Relaxed structures from a DFT study of these cases:
- an O vacancy with added 2 H near the interface of orthorhombic Hf0.5Zr0.5O2(100) on amorphous Al2O3
- an O vacancy near the interface of orthorhombic Hf0.5Zr0.5O2(100) on amorphous Al2O3

They can include metastable forms and reference structures, such as a clean host or a free molecule. Learned potentials proposed many of the starting structures, and made any amorphous part.

A periodic cell (Al54H2Hf25O180Zr25, charge +2), relaxed in r2SCAN:
286
Lattice="11.3069 0 0 0.0483 11.343 0 0 0 24.4208" pbc="T T T"
O 6.196 1.58 0.097
O 7.098 3.957 0.068
O 3.615 8.181 0.106
O 7.496 8.707 0.116
O 4.481 10.768 0.09
O 1.39 3.403 0.178
O 4.682 4.473 0.218
O 8.61 6.125 0.157
O 10.065 10.091 0.374
O 8.944 2.171 0.468
O 11.117 6.452 0.519
O 1.796 10.983 0.533
Zr 6.415 11.077 0.926
Zr 4.13 6.38 1.041
Zr 1.899 1.638 1.142
Zr 8.855 4.261 1.142
Zr 11.083 8.329 1.219
Hf 1.063 5.065 1.413
Hf 9.856 0.62 1.538
Hf 5.531 3.032 1.453
Hf 7.53 7.218 1.495
Hf 3.236 9.727 1.451
O 3.776 1.81 1.815
O 8.158 10.942 1.969
O 10.637 4.027 2.071
O 1.531 8.589 2.062
O 5.912 6.171 2.228
O 9.426 7.923 2.417
O 0.393 1.136 2.501
O 2.781 5.635 2.525
O 5.071 10.208 2.472
O 7.295 3.408 2.57
O 6.056 1.207 2.702
O 3.849 7.994 2.729
O 1.616 3.389 2.789
O 8.354 5.672 2.795
O 10.566 10.267 2.847
O 0.355 6.392 3.109
O 7.078 8.536 3.114
O 2.627 10.934 3.125
O 9.372 1.757 3.215
O 4.861 3.932 3.219
Zr 4.333 0.642 3.706
Zr 8.787 9.664 3.691
Zr 11.125 2.893 3.776
Zr 2.094 7.426 3.774
Zr 6.572 5.127 3.853
Hf 7.536 1.845 4.064
Hf 3.053 4.083 4.101
Hf 9.859 6.375 4.065
Hf 5.305 8.655 4.075
Hf 0.786 10.899 4.084
O 3.153 2.017 4.635
O 0.917 8.86 4.645
O 7.691 11.112 4.63
O 9.978 4.342 4.672
O 5.419 6.613 4.701
O 0.127 1.277 5.141
O 2.389 5.82 5.127
O 9.192 8.099 5.096
O 4.668 10.389 5.129
O 6.916 3.533 5.197
O 5.775 1.306 5.369
O 1.28 3.551 5.41
O 8.065 5.84 5.394
O 3.524 8.129 5.378
O 10.333 10.379 5.423
O 8.821 2.026 5.837
O 4.32 4.288 5.85
O 11.101 6.57 5.822
O 6.593 8.846 5.826
O 2.061 11.077 5.849
Zr 1.933 1.785 6.394
Zr 8.718 4.087 6.406
Zr 4.201 6.364 6.39
Zr 10.983 8.636 6.375
Zr 6.486 10.904 6.371
Hf 9.969 0.622 6.709
Hf 5.474 2.874 6.731
Hf 0.936 5.143 6.706
Hf 7.738 7.425 6.71
Hf 3.248 9.698 6.726
O 3.766 1.71 7.315
O 10.55 3.989 7.325
O 6.055 6.268 7.27
O 1.515 8.58 7.295
O 8.303 10.817 7.308
O 2.696 5.662 7.707
O 0.435 1.112 7.76
O 7.232 3.41 7.785
O 9.496 7.959 7.776
O 5.031 10.196 7.813
O 6.134 1.144 8.031
O 1.586 3.381 8.048
O 8.425 5.67 8.019
O 3.888 7.952 7.997
O 10.646 10.203 8.024
O 9.371 1.76 8.503
O 4.872 3.982 8.498
O 0.34 6.288 8.47
O 7.147 8.512 8.512
O 2.67 10.784 8.525
Zr 4.377 0.569 9.037
Zr 11.08 2.873 9.041
Zr 6.575 5.178 9.015
Zr 2.089 7.394 8.964
Zr 8.844 9.733 9.04
Hf 3.065 3.982 9.338
Hf 9.849 6.414 9.339
Hf 0.805 10.824 9.293
Hf 7.556 1.87 9.397
Hf 5.345 8.572 9.396
O 3.171 1.955 9.94
O 5.304 6.543 9.856
O 0.878 8.79 9.926
O 7.689 11.151 9.979
O 10.084 4.405 10.058
O 2.389 5.713 10.217
O 0.144 1.193 10.332
O 6.98 3.607 10.372
O 9.261 8.152 10.442
O 4.72 10.321 10.546
O 8.033 5.926 10.577
O 5.723 1.347 10.713
O 1.276 3.464 10.72
O 3.439 8.073 10.655
O 10.329 10.431 10.657
O 6.664 8.793 11.143
O 8.855 2.072 11.153
O 4.304 4.221 11.244
O 2.049 10.897 11.225
O 11.016 6.64 11.252
Zr 1.877 1.556 11.531
Zr 3.908 6.247 11.579
Zr 11.056 8.737 11.637
Zr 8.58 4.191 11.662
Zr 6.527 10.854 11.71
Hf 0.676 5.01 11.878
Hf 7.932 7.455 11.957
Hf 10.01 0.711 12.06
Hf 3.376 9.551 12.115
Hf 5.306 2.716 12.225
O 5.919 6.585 12.355
O 8.461 10.742 12.638
O 10.367 4.111 12.719
O 2.189 5.987 12.682
O 3.409 1.946 12.784
O 1.449 8.598 12.837
O 0.383 1.626 12.93
H 6.16 5.8 12.877
O 7.066 3.409 12.998
O 6.101 0.88 13.209
O 8.251 5.77 13.156
O 9.522 8.179 13.236
O 5.223 9.714 13.239
O 3.811 7.634 13.349
O 10.938 10.364 13.301
H 7.204 8.118 13.716
O 1.328 3.891 13.848
O 9.428 1.937 13.887
Al 5.562 7.799 13.88
O 2.889 10.444 13.905
Al 10.961 2.951 13.979
Al 9.278 9.889 14.032
O 4.391 3.816 14.101
Al 2.063 7.148 14.075
Al 2.859 2.929 14.169
Al 1.216 9.92 14.265
Al 7.938 2.72 14.361
O 0.266 6.397 14.529
Al 6.507 0.253 14.816
Al 7.69 5.699 14.847
O 5.923 6.043 14.761
Al 10.146 7.39 14.82
Al 4.25 9.959 15.021
Al 4.441 5.157 15.211
O 7.96 10.482 15.173
O 2.739 5.803 15.283
O 1.676 8.427 15.314
O 8.153 4.107 15.443
Al 0.964 4.957 15.417
O 7.069 1.748 15.47
O 5.306 8.488 15.489
O 10.218 9.063 15.478
O 2.276 2.211 15.567
O 10.83 3.827 15.617
O 0.833 11.008 15.675
O 8.857 6.668 15.757
O 5.164 11.283 15.797
Al 1.653 0.98 16.541
O 3.291 9.948 16.535
Al 9.411 3.912 16.723
Al 11.13 9.996 16.694
Al 8.277 10.249 16.929
O 4.423 4.87 16.953
Al 6.119 8.122 17.034
Al 2.295 8.631 16.984
Al 7.348 1.938 17.176
O 1.194 5.226 17.233
O 9.093 2.269 17.341
O 7.855 8.608 17.343
O 6.651 6.418 17.404
O 9.851 10.862 17.468
Al 4.38 11.02 17.494
Al 2.934 5.636 17.56
O 7.313 0.228 17.693
Al 8.566 6.881 17.718
O 2.824 0.682 17.838
O 0.454 1.364 17.797
O 6.456 3.202 17.816
O 3.161 7.357 17.779
Al 5.933 4.824 17.904
O 0.827 9.18 17.875
O 5.352 9.411 17.936
O 9.047 5.076 17.992
O 10.36 7.181 18.242
Al 10.095 1.133 18.33
Al 0.221 5.861 18.592
O 5.099 0.323 18.986
Al 1.666 1.097 19.185
O 3.146 5.341 19.347
Al 0.082 8.333 19.329
Al 6.923 0.101 19.423
O 1.25 6.989 19.482
Al 5.032 9.209 19.627
O 5.878 4.912 19.665
O 8.003 6.802 19.7
O 10.229 2.157 19.819
O 1.704 2.852 19.759
O 10.879 4.762 19.802
Al 3.088 7.24 19.801
O 8.857 0.208 19.907
O 5.027 7.469 19.87
O 3.253 9.194 19.858
Al 9.069 5.135 19.977
O 0.548 11.191 19.989
O 9.848 8.903 20.142
O 6.854 1.62 20.335
O 4.478 2.825 20.345
O 8.126 3.714 20.318
Al 3.083 3.872 20.279
Al 6.329 6.432 20.34
O 6.457 10.027 20.342
Al 4.465 1.072 20.437
Al 0.121 3.231 20.438
O 2.788 0.537 20.497
Al 6.293 3.365 20.501
Al 8.627 2.001 20.635
Al 2.075 10.241 20.75
Al 10.274 10.591 20.661
O 0.844 8.935 20.98
Al 8.917 7.706 21.148
O 9.316 6.001 21.577
O 3.05 7.173 21.807
O 5.02 0.296 21.957
O 2.539 4.299 21.958
O 7.745 8.708 22.041
O 0.238 2.778 22.143
O 6.427 6.241 22.078
Al 6.338 10.302 22.095
O 6.254 3.497 22.302
O 8.755 2.054 22.399
O 0.468 6.355 22.443
Al 0.278 8.114 22.418
O 2.786 10.108 22.424
O 10.289 10.581 22.408
O 5.3 8.899 22.536
Al 2.129 5.906 22.646
Al 3.598 8.564 22.8
Al 1.813 2.988 22.936
O 9.871 7.997 22.911
Al 3.658 0.149 23.1
Al 6.583 7.776 23.105
Al 10.057 6.006 23.298
O 2.741 1.6 23.402
Al 7.324 2.471 23.426
Al 10.196 2.474 23.414
Al 6.051 4.966 23.405
Al 8.845 9.591 23.406
O 7.443 10.885 23.375
O 10.028 4.227 23.78
O 0.814 8.947 23.836
Al 0.244 10.688 23.819
O 11.14 1.107 24.242
O 5.912 6.681 24.329
O 2.403 5.838 24.378

A periodic cell (Al54H2Hf25O180Zr25, charge +2), relaxed in r2SCAN:
286
Lattice="11.3069 0 0 0.0483 11.343 0 0 0 24.4208" pbc="T T T"
O 6.198 1.589 0.092
O 7.104 3.964 0.063
O 3.616 8.187 0.103
O 7.507 8.71 0.112
O 4.485 10.772 0.089
O 1.396 3.409 0.174
O 4.687 4.48 0.215
O 8.617 6.129 0.154
O 10.07 10.096 0.372
O 8.953 2.176 0.471
O 11.123 6.459 0.516
O 1.803 10.988 0.526
Zr 6.418 11.088 0.927
Zr 4.135 6.386 1.04
Zr 1.903 1.644 1.139
Zr 8.861 4.264 1.141
Zr 11.087 8.335 1.218
Hf 5.534 3.039 1.449
Hf 1.068 5.07 1.41
Hf 3.24 9.732 1.45
Hf 9.861 0.625 1.538
Hf 7.535 7.221 1.492
O 3.781 1.814 1.81
O 8.162 10.947 1.967
O 10.644 4.032 2.068
O 1.534 8.596 2.062
O 5.918 6.171 2.222
O 9.432 7.926 2.415
O 0.399 1.138 2.498
O 2.785 5.64 2.524
O 5.075 10.213 2.47
O 7.299 3.413 2.565
O 6.061 1.212 2.698
O 3.853 7.998 2.724
O 1.622 3.393 2.784
O 8.361 5.676 2.789
O 10.568 10.271 2.849
O 0.362 6.396 3.109
O 7.082 8.54 3.107
O 2.63 10.938 3.123
O 9.378 1.762 3.213
O 4.865 3.935 3.217
Zr 4.337 0.646 3.704
Zr 8.791 9.664 3.69
Zr 11.131 2.896 3.773
Zr 6.578 5.13 3.849
Zr 2.099 7.432 3.774
Hf 7.541 1.848 4.061
Hf 3.057 4.089 4.098
Hf 9.866 6.378 4.063
Hf 5.309 8.661 4.071
Hf 0.79 10.902 4.087
O 3.155 2.022 4.63
O 0.923 8.862 4.647
O 7.701 11.117 4.629
O 9.982 4.343 4.664
O 5.421 6.617 4.692
O 0.131 1.282 5.139
O 2.395 5.827 5.131
O 9.198 8.102 5.095
O 4.671 10.394 5.127
O 6.921 3.536 5.192
O 5.781 1.309 5.363
O 1.287 3.559 5.406
O 8.072 5.841 5.381
O 3.531 8.134 5.374
O 10.343 10.379 5.43
O 8.824 2.026 5.835
O 4.323 4.292 5.845
O 11.104 6.57 5.826
O 6.6 8.851 5.813
O 2.064 11.081 5.846
Zr 1.937 1.792 6.39
Zr 8.728 4.091 6.399
Zr 4.21 6.368 6.382
Zr 10.992 8.637 6.386
Zr 6.493 10.906 6.366
Hf 9.965 0.621 6.713
Hf 5.477 2.877 6.724
Hf 0.948 5.149 6.709
Hf 7.749 7.428 6.698
Hf 3.248 9.701 6.724
O 6.064 6.261 7.249
O 3.773 1.705 7.3
O 10.564 3.994 7.31
O 1.522 8.582 7.301
O 8.301 10.816 7.315
O 2.713 5.663 7.72
O 0.44 1.109 7.755
O 7.238 3.417 7.775
O 9.502 7.958 7.778
O 5.038 10.198 7.814
O 6.142 1.151 8.027
O 1.598 3.389 8.048
O 8.437 5.675 8
O 3.894 7.956 7.991
O 10.633 10.202 8.04
O 9.381 1.78 8.493
O 4.876 3.974 8.494
O 0.355 6.29 8.481
O 7.145 8.508 8.478
O 2.678 10.793 8.52
Zr 4.382 0.585 9.03
Zr 11.085 2.89 9.034
Zr 6.579 5.177 8.996
Zr 2.121 7.375 8.981
Zr 8.815 9.723 9.063
Hf 9.853 6.416 9.334
Hf 0.81 10.844 9.269
Hf 7.565 1.891 9.387
Hf 3.074 4.007 9.35
Hf 5.342 8.597 9.384
O 5.323 6.55 9.829
O 3.173 1.961 9.93
O 0.908 8.792 9.914
O 10.062 4.406 10.025
O 7.733 11.207 9.984
O 0.155 1.205 10.322
O 2.403 5.723 10.252
O 6.978 3.612 10.377
O 8.014 5.929 10.539
O 9.287 8.14 10.461
O 4.713 10.348 10.542
O 5.729 1.365 10.712
O 1.292 3.462 10.717
O 3.477 8.076 10.674
O 10.345 10.446 10.65
O 6.756 8.923 11.012
O 8.871 2.086 11.152
O 4.324 4.235 11.239
O 2.032 10.889 11.23
O 11.046 6.619 11.285
Zr 1.902 1.549 11.526
Zr 4.031 6.271 11.635
Zr 11.109 8.777 11.594
Zr 8.591 4.21 11.654
Zr 6.521 10.894 11.696
Hf 0.774 5.012 11.89
Hf 7.772 7.433 11.904
Hf 10.024 0.727 12.018
Hf 3.395 9.553 12.126
Hf 5.346 2.761 12.219
O 5.865 6.858 12.322
O 10.407 4.118 12.695
O 2.266 5.992 12.722
O 8.487 10.707 12.653
O 3.434 1.954 12.77
H 10.061 6.978 12.78
O 1.455 8.61 12.841
O 0.389 1.613 12.916
O 7.114 3.4 12.99
O 8.265 5.767 13.1
O 6.138 0.913 13.214
O 9.778 7.833 13.198
O 5.24 9.752 13.203
O 10.912 10.334 13.315
O 3.784 7.708 13.458
H 7.322 8.178 13.733
O 1.36 3.882 13.838
O 9.444 1.912 13.898
Al 5.586 7.768 13.883
O 2.893 10.461 13.91
Al 10.973 2.951 13.957
O 4.425 3.811 14.105
Al 2.091 7.151 14.109
Al 9.28 10.095 14.132
Al 2.896 2.924 14.165
Al 1.228 9.923 14.257
Al 7.96 2.721 14.364
O 0.306 6.365 14.598
Al 6.478 0.318 14.836
Al 7.695 5.71 14.779
O 5.941 6.078 14.778
Al 10.233 7.385 14.981
Al 4.275 9.956 14.998
Al 4.486 5.159 15.21
O 7.953 10.586 15.227
O 2.769 5.791 15.326
O 1.604 8.435 15.335
O 8.181 4.129 15.416
Al 1.003 4.911 15.436
O 7.042 1.809 15.491
O 5.391 8.541 15.469
O 10.156 9.106 15.466
O 2.292 2.232 15.573
O 10.852 3.804 15.609
O 0.819 11.025 15.659
O 8.856 6.662 15.76
O 5.139 11.311 15.795
Al 1.65 0.997 16.53
O 3.304 9.921 16.51
Al 9.423 3.927 16.707
Al 11.127 10.023 16.696
O 4.453 4.868 16.954
Al 6.141 8.138 17.028
Al 2.284 8.638 16.987
Al 8.26 10.28 16.973
Al 7.351 1.969 17.194
O 1.205 5.201 17.245
O 9.098 2.285 17.331
O 7.872 8.626 17.349
O 6.657 6.442 17.435
Al 2.95 5.637 17.53
O 9.848 10.883 17.472
Al 4.371 11.013 17.487
O 7.304 0.263 17.715
Al 8.559 6.879 17.725
O 2.808 0.659 17.827
O 0.453 1.379 17.787
O 3.155 7.361 17.769
O 6.471 3.222 17.868
Al 5.944 4.845 17.922
O 0.819 9.201 17.872
O 5.361 9.42 17.931
O 9.058 5.079 17.991
O 10.375 7.19 18.198
Al 10.097 1.156 18.329
Al 0.228 5.862 18.586
O 5.083 0.321 18.99
Al 1.661 1.101 19.179
O 3.149 5.35 19.331
Al 0.081 8.341 19.323
Al 6.908 0.118 19.437
O 1.247 6.999 19.474
Al 5.029 9.223 19.621
O 1.704 2.858 19.749
O 5.873 4.933 19.682
O 8.017 6.807 19.702
O 10.228 2.169 19.818
O 10.883 4.774 19.805
Al 3.091 7.242 19.788
O 3.247 9.203 19.841
O 8.853 0.217 19.913
O 5.027 7.484 19.871
Al 9.072 5.137 19.983
O 0.541 11.197 19.979
O 9.847 8.905 20.131
O 4.475 2.832 20.337
O 8.126 3.718 20.318
Al 3.083 3.882 20.266
Al 6.334 6.453 20.343
O 6.455 10.035 20.343
Al 4.455 1.081 20.44
O 6.848 1.628 20.351
Al 0.124 3.24 20.437
O 2.779 0.545 20.494
Al 6.29 3.376 20.494
Al 8.625 2.007 20.639
Al 2.074 10.246 20.744
Al 10.271 10.595 20.657
O 0.841 8.944 20.974
Al 8.925 7.71 21.156
O 9.319 6.003 21.581
O 3.051 7.18 21.801
O 2.538 4.305 21.948
O 5.014 0.302 21.957
O 7.749 8.717 22.038
O 0.241 2.782 22.14
O 6.438 6.255 22.079
Al 6.335 10.31 22.097
O 6.251 3.509 22.297
O 8.756 2.062 22.401
O 0.472 6.36 22.44
Al 0.284 8.118 22.415
O 2.789 10.111 22.416
O 10.29 10.587 22.404
O 5.303 8.905 22.538
Al 2.134 5.912 22.642
Al 3.601 8.567 22.798
Al 1.816 2.994 22.931
O 9.876 8.004 22.902
Al 3.656 0.151 23.103
Al 6.589 7.786 23.106
Al 10.063 6.009 23.299
O 2.744 1.606 23.398
Al 7.319 2.481 23.418
Al 10.199 2.478 23.415
Al 6.056 4.976 23.402
Al 8.847 9.599 23.404
O 7.443 10.891 23.374
O 10.036 4.231 23.78
O 0.817 8.952 23.833
Al 0.248 10.693 23.816
O 11.145 1.111 24.239
O 5.915 6.69 24.328
O 2.409 5.843 24.374

A periodic cell (Al54H2Hf25O180Zr25, charge +2), relaxed in r2SCAN:
286
Lattice="11.3069 0 0 0.0483 11.343 0 0 0 24.4208" pbc="T T T"
O 7.104 3.962 0.049
O 6.197 1.59 0.082
O 3.623 8.187 0.101
O 7.51 8.704 0.105
O 4.491 10.77 0.084
O 1.399 3.409 0.175
O 4.686 4.478 0.206
O 8.616 6.129 0.151
O 10.073 10.093 0.373
O 8.957 2.178 0.468
O 11.123 6.46 0.509
O 1.805 10.99 0.526
Zr 6.418 11.091 0.926
Zr 4.134 6.385 1.036
Zr 1.902 1.643 1.141
Zr 8.857 4.264 1.137
Zr 11.087 8.332 1.223
Hf 5.532 3.039 1.444
Hf 1.066 5.071 1.406
Hf 3.241 9.733 1.448
Hf 9.861 0.624 1.536
Hf 7.535 7.222 1.492
O 3.78 1.815 1.808
O 8.161 10.946 1.963
O 10.641 4.037 2.063
O 1.535 8.601 2.062
O 5.915 6.174 2.217
O 9.427 7.926 2.412
O 0.397 1.139 2.497
O 2.781 5.643 2.519
O 5.074 10.216 2.467
O 7.296 3.415 2.554
O 6.059 1.213 2.69
O 3.851 8 2.725
O 1.617 3.395 2.783
O 8.355 5.677 2.792
O 10.566 10.271 2.849
O 0.356 6.405 3.101
O 7.078 8.541 3.104
O 2.629 10.941 3.12
O 9.375 1.765 3.207
O 4.86 3.939 3.209
Zr 4.335 0.648 3.702
Zr 8.788 9.664 3.692
Zr 11.127 2.898 3.771
Zr 6.571 5.133 3.848
Zr 2.096 7.433 3.774
Hf 7.538 1.849 4.054
Hf 3.053 4.091 4.096
Hf 9.862 6.377 4.065
Hf 5.306 8.661 4.071
Hf 0.788 10.9 4.084
O 3.154 2.026 4.628
O 0.923 8.863 4.649
O 7.694 11.118 4.624
O 9.978 4.344 4.66
O 5.42 6.618 4.693
O 0.126 1.28 5.133
O 2.389 5.828 5.127
O 9.191 8.1 5.092
O 4.666 10.394 5.122
O 6.915 3.535 5.178
O 5.774 1.31 5.357
O 1.28 3.56 5.405
O 8.072 5.837 5.398
O 3.528 8.133 5.379
O 10.337 10.376 5.427
O 8.823 2.03 5.824
O 4.318 4.298 5.84
O 11.103 6.573 5.82
O 6.596 8.851 5.814
O 2.061 11.084 5.843
Zr 1.929 1.793 6.388
Zr 8.721 4.084 6.401
Zr 4.204 6.37 6.39
Zr 10.98 8.635 6.387
Zr 6.483 10.906 6.364
Hf 9.964 0.621 6.705
Hf 5.466 2.88 6.715
Hf 0.941 5.153 6.709
Hf 7.735 7.427 6.709
Hf 3.236 9.701 6.726
O 3.76 1.716 7.304
O 10.555 4.002 7.31
O 6.055 6.264 7.257
O 1.51 8.587 7.307
O 8.293 10.828 7.309
O 7.223 3.414 7.75
O 2.702 5.668 7.718
O 0.433 1.114 7.751
O 9.493 7.954 7.775
O 5.023 10.203 7.808
O 6.12 1.15 8.016
O 1.592 3.392 8.046
O 8.41 5.678 8.049
O 3.881 7.959 8.001
O 10.624 10.206 8.038
O 9.375 1.784 8.474
O 4.872 3.986 8.491
O 0.34 6.291 8.479
O 7.135 8.522 8.482
O 2.663 10.797 8.521
Zr 4.36 0.59 9.031
Zr 11.09 2.877 9.024
Zr 6.571 5.175 9.02
Zr 2.095 7.388 8.993
Zr 8.814 9.728 9.056
Hf 7.556 1.873 9.348
Hf 3.069 4.012 9.347
Hf 0.798 10.822 9.292
Hf 9.847 6.407 9.357
Hf 5.333 8.602 9.381
O 5.333 6.559 9.833
O 3.156 1.972 9.938
O 0.888 8.8 9.935
O 10.053 4.384 10.019
O 7.704 11.2 9.966
O 2.407 5.727 10.247
O 0.134 1.196 10.322
O 7.018 3.599 10.323
O 9.258 8.136 10.438
O 4.711 10.346 10.53
O 5.708 1.377 10.708
O 1.264 3.482 10.722
O 8.053 5.904 10.686
O 3.473 8.08 10.669
O 10.319 10.429 10.666
O 6.755 8.916 11.044
O 8.874 2.07 11.123
O 4.335 4.233 11.232
O 11.064 6.643 11.234
O 2.035 10.912 11.223
Zr 1.86 1.567 11.522
Zr 8.629 4.102 11.621
Zr 4.041 6.279 11.623
Zr 11.041 8.726 11.633
Zr 6.508 10.91 11.693
Hf 0.766 5.059 11.889
Hf 7.827 7.516 11.959
Hf 10.006 0.696 12.06
Hf 3.373 9.566 12.116
Hf 5.284 2.731 12.242
O 5.879 6.816 12.328
O 8.45 10.764 12.648
O 10.373 4.222 12.711
O 2.285 5.986 12.718
O 3.385 1.95 12.783
O 1.423 8.605 12.842
O 0.349 1.655 12.922
O 7.055 3.439 12.976
H 7.087 5.52 13.138
O 6.105 0.921 13.213
O 9.507 8.137 13.235
O 5.212 9.776 13.191
O 10.913 10.368 13.305
O 8.009 5.772 13.355
O 3.768 7.727 13.423
H 7.207 8.221 13.731
O 1.324 3.905 13.846
O 9.386 2.05 13.851
Al 10.937 3.009 13.948
Al 5.55 7.781 13.857
O 2.872 10.467 13.901
Al 9.253 9.874 14.027
O 4.376 3.797 14.113
Al 2.07 7.176 14.079
Al 2.839 2.922 14.172
Al 1.206 9.93 14.259
Al 7.904 2.809 14.383
O 0.282 6.401 14.505
Al 6.521 0.278 14.81
O 5.824 6.085 14.772
Al 10.176 7.403 14.818
Al 4.265 9.977 14.983
Al 4.398 5.153 15.201
Al 7.533 5.805 15.239
O 7.963 10.496 15.181
O 2.717 5.806 15.322
O 1.638 8.44 15.327
Al 0.96 4.967 15.422
O 7.08 1.772 15.473
O 8.083 4.147 15.547
O 5.372 8.544 15.456
O 10.211 9.075 15.476
O 2.259 2.241 15.588
O 10.809 3.856 15.602
O 0.83 11.021 15.671
O 8.942 6.688 15.818
O 5.165 11.309 15.779
Al 1.647 0.988 16.538
O 3.315 9.938 16.509
Al 9.425 3.917 16.744
Al 11.142 9.997 16.69
O 4.431 4.863 16.948
Al 8.293 10.25 16.929
Al 6.145 8.143 16.995
Al 2.304 8.641 16.976
Al 7.364 1.937 17.177
O 1.186 5.221 17.245
O 6.752 6.339 17.192
O 9.105 2.273 17.353
O 7.869 8.602 17.36
Al 2.934 5.639 17.54
O 9.863 10.858 17.474
Al 4.389 11.024 17.469
O 7.326 0.227 17.689
Al 8.651 6.907 17.75
O 2.827 0.672 17.825
O 0.458 1.367 17.803
O 3.172 7.36 17.765
O 6.447 3.164 17.863
Al 5.942 4.792 17.879
O 0.846 9.197 17.88
O 5.373 9.409 17.916
O 9.097 5.086 18.018
Al 10.103 1.128 18.342
O 10.403 7.196 18.27
Al 0.248 5.862 18.619
O 5.105 0.31 18.977
Al 1.679 1.097 19.179
O 3.162 5.343 19.332
Al 0.118 8.349 19.341
Al 6.933 0.105 19.416
O 1.281 6.999 19.491
O 5.91 4.939 19.628
Al 5.05 9.223 19.608
O 8.01 6.816 19.665
O 10.24 2.165 19.824
O 1.717 2.851 19.754
O 10.906 4.769 19.832
Al 3.113 7.242 19.788
O 5.059 7.473 19.823
O 8.874 0.217 19.899
O 3.274 9.195 19.855
Al 9.092 5.13 19.98
O 0.562 11.195 19.992
O 9.869 8.915 20.14
O 6.863 1.619 20.333
O 4.493 2.834 20.318
O 8.136 3.717 20.308
Al 3.092 3.875 20.267
Al 6.349 6.445 20.339
O 6.475 10.03 20.334
Al 4.482 1.079 20.426
Al 0.139 3.227 20.446
O 2.806 0.542 20.488
Al 6.304 3.372 20.468
Al 8.636 2.005 20.634
Al 2.097 10.246 20.749
Al 10.288 10.601 20.663
O 0.865 8.943 20.986
Al 8.934 7.723 21.144
O 9.313 6.015 21.565
O 3.077 7.171 21.798
O 5.032 0.302 21.949
O 2.548 4.302 21.947
O 7.755 8.714 22.032
O 0.251 2.774 22.147
O 6.439 6.249 22.068
Al 6.349 10.306 22.089
O 6.255 3.511 22.275
O 8.759 2.061 22.396
O 0.478 6.363 22.433
Al 0.29 8.121 22.421
O 2.803 10.113 22.42
O 10.297 10.588 22.408
O 5.313 8.901 22.525
Al 2.14 5.912 22.635
Al 3.613 8.566 22.796
Al 1.826 2.993 22.935
O 9.88 8.002 22.9
Al 3.672 0.155 23.096
Al 6.596 7.782 23.102
Al 10.064 6.013 23.295
O 2.756 1.606 23.396
Al 7.316 2.482 23.405
Al 10.201 2.478 23.415
Al 6.053 4.972 23.394
Al 8.853 9.597 23.406
O 7.451 10.888 23.371
O 10.034 4.234 23.77
O 0.822 8.952 23.838
Al 0.253 10.693 23.821
O 11.147 1.11 24.242
O 5.914 6.684 24.317
O 2.409 5.843 24.368
